Q: What does HSE03 give for trigonal Si₃Ge₂Sn in P3m1?
A: The theoretical minimum direct band gap is 0.521 eV.

Task: estimate the r2SCAN result for the orthorhombic Ca₂CuO₃ (010) surface in Immm (slab thickness = 7.6 Å).
Answer: valence band maximum below the vacuum level 4.16 eV

Q: What does LDA give for the rock-salt CsCl (110) surface (slab thickness = 7.3 Å)?
A: The CBM depth below vacuum is 1.73 eV.

Q: What does PBEsol give for the tetragonal ScAlN₂ (110) surface in P4/mmm (slab thickness = 4.3 Å)?
A: The theoretical band gap is 1.09 eV.

Q: What does r2SCAN give for neutral F at an interstitial site in tetragonal Mg₂CdZnO₄ in P4/mmm (32 atoms per supercell) (remark: doubtful)?
A: The total spin magnetic moment of the cell is 0.360 μB and the largest atomic spin magnetic moment is 0.150 μB.

Task: estimate the PBE+D3(BJ) result for the theta-Al₂O₃ (110) surface (slab thickness = 5.7 Å).
Answer: CBM depth below vacuum 3.21 eV
When Al2O3 (phase not stated) is measured, the electron affinity is 1.92 eV.

Task: estimate the AM05 result for a substitutional Ga impurity at the Sn site (next to 4 C) in hexagonal Sn₃C₂Ge in P6₃mc (16.7% Ga-doped).
Answer: mean density of states in a window of roughly ±0.4 eV centred on EF 0.162 states/eV per atom

Task: estimate the vdW-DF-cx result for the monoclinic GeSi₂ (001) surface in C2/m (H-terminated 19.2 Å slab).
Answer: theoretical minimum direct band gap 0.851 eV

Q: What does PBE+D3(BJ) give for a freestanding sheet of hexagonal WS₂ in P6₃/mmc (number of layers: 4)?
A: The cleavage energy Ecl is 0.59 J/m2.

Q: What does MEAM (force field) give for the (11-20) surface of FePd in R-3m (5.3 Å film)?
A: The surface energy is 2.01 J/m2.

Q: What does PBEsol give for the (001) surface of OsO2 in P42/mnm (8.0 Å film)?
A: The mean density of states in a window of roughly ±0.2 eV centred on EF is 0.457 states/eV per atom.

Task: estimate the PBE result for Rb2CdI3Cl in Immm (remark: doubtful: the cell and its end members may not have kept one structure).
Answer: ΔE_mix vs. I4/mmm Rb₂CdCl₄ and I4/mmm Rb₂CdI₄ 0.604 meV/atom